First-principles data

* beta-Si₃N₄, (Mg_Si–P_Si) defect complex, defect charge -1, C1 point symmetry: r²SCAN (remark: further local modes may be missing) d_min(P–N) at the defect 1.569 angstrom, net integrated spin magnetization 0 μ_B